α-cristobalite SiO2(101) with OSi(CH3)3 and OH surface densities of 2.4 and 2.4 nm⁻², respectively, band of the symmetric Si-C stretch of CH3 bonded to Si (mixed with the symmetric Si-O stretch of O bonded to two Si; 4 modes per cell), 1.6 nm² cell | rev-vdW-DF2 (remark: one of several forms of this termination) | mean length of the stretching bonds 1.871 Å
ruthenium(0001) carrying a quarter monolayer of oxygen in hcp hollows, (2×2), band of the Ru-O stretch of O bonded to Ru and W (one mode per cell) at the reacting site after the step WF6 → WF5* + F*, 1.0 nm² cell | rev-vdW-DF2 (remark: the product may have lower forms) | mean length of the stretching bonds 2.035 Å
β-Si3N4(0001) functionalized with NH2 at 6.0/nm² and NH at 6.0/nm², band of the symmetric N-H stretch of hydrogen-bonded NH2 bonded to Si (one mode per cell) at the reacting site after the step N-H* + RuCp2 → N-Ru(C5H5)* + CpH, 1.5 nm² cell | HSE06-D3(BJ) (remark: the product may have lower forms) | mean length of the stretching bonds 1.010 Å
amorphous InGaZnO4 slab bearing 6.9 OH per square nanometer of surface, band of the O-H stretch of OH bonded to Ga (one mode per cell) at the reacting site before the step O-H* + O-SiH2(NEt2)* → (O)2SiH2* + HNEt2 (earlier: SiH2(NEt2)2 binds at O-H and loses NEt2 as HNEt2), 1.2 nm² cell | r2SCAN+rVV10 (remark: one small patch, and a learned potential made the glass) | mean length of the stretching bonds 0.963 Å | Cartesian force constant between the bond's two atoms (along the bond) 49.8 eV/Å²
NH2/H-terminated AlN(10-10) (one NH2 on each surface Al, one H on each surface N), band of the symmetric N-H stretch of hydrogen-bonded NH2 bonded to Al and Hf (one mode per cell) at the reacting site after the step N-H* + N-Hf(NH2)3* → (N)2Hf(NH2)2* + NH3 (earlier: HfCl4 binds at N-H and loses Cl as HCl, then NH3 replaces the grafted group's Cl with NH2, releasing HCl (three times)), 0.9 nm² cell | r2SCAN+rVV10 (remark: the product may have lower forms) | mean length of the stretching bonds 1.025 Å | Cartesian force constant between the bond's two atoms (along the bond) 36.9 eV/Å² | hydrogen-bond length from H to N 2.20 Å
amorphous HfO2 slab bearing 6.7 OH per square nanometer of surface, band of the symmetric Hf-O stretch of OH bonded to two Hf (mixed with the Hf-O stretch of OH bonded to Hf; one mode per cell) at the reacting site before the step O-H* + MoO2Cl2 → O-MoO2Cl* + HCl, 1.2 nm² cell | rev-vdW-DF2 (remark: one small patch, and a learned potential made the glass) | mean length of the stretching bonds 2.123 Å
OH/Si(111) at 1 ML coverage (one OH atop each surface Si), band of the Hf-Cl stretch of Cl bonded to Hf (mixed with the motion of the slab's own bonds; 2 modes per cell) at the reacting site after the step O-H* + HfCl4 → O-HfCl3* + HCl, 1.2 nm² cell | DFT-PBEsol (remark: an idealized termination; the product may have lower forms) | mean length of the stretching bonds 2.358 Å
bare Ir(111), band of the Ir-H stretch of IrH bonded to 9 Ir (one mode per cell) at the reacting site after the step GeH4 → GeH3* + H*, 1.0 nm² cell | rev-vdW-DF2 (remark: the product may have lower forms) | mean length of the stretching bonds 1.607 Å